DFT results

formula & space group & functional & bulk modulus [GPa] \\
\hline
CuRhCaSr & Amm2 & r2SCAN & 40 \\
AlPdRbF6 & Pnma & r2SCAN & 41 \\
PtNi5Sc6 & Cmmm & r2SCAN & 122 \\
AlGa3Ni4 & R3 & r2SCAN & 168 \\
BiAlLa14 & P4/mmm & r2SCAN & 30 \\
Ag2MgSc & Fm-3m & r2SCAN & 81 \\
lithium orthoniobate (Li3NbO4) & I4/mmm & r2SCAN & 118 \\
Tb4N2Se3 & C2/m & r2SCAN & 74 \\